[r2SCAN+rVV10] unsupported 6-cation-layer slab model of the (11-20) surface of α-Al2O3 (corundum, R-3c), indexing cell: 4.8 × 4.8 × 13.0 Å, surface substitution: O → 2 Cl, count on each face: 1 per 36 Å² cell (remark: not checked against measurements): mean QTAIM charge of the cations in cation plane 1 from the surface (top and bottom averaged) = 2.49 e, mean QTAIM charge of the cations in cation plane 2 from the surface (top and bottom averaged) = 2.52 e, mean QTAIM charge of the cations in cation plane 3 from the surface (top and bottom averaged) = 2.52 e